Computed values

## Mn2Ag2AlS6 (C2/m), (010) surface, 10.1 Å film
PBEsol results
net magnetic moment μ: 0.56 μ_B/atom